[RPBE//rev-vdW-DF2] dissociation CH3* → CH2* + H* on the mixed Al/Sc-terminated Al3Sc(111) surface precovered with 8.6 CH3 per nm², 1.16 nm² cell: activation energy from the adsorbed reactant = 1.17 eV, reverse reaction barrier with respect to separately adsorbed products = 1.40 eV, transition-state energy relative to that on the clean surface, both referenced to the gas phase = 1.12 eV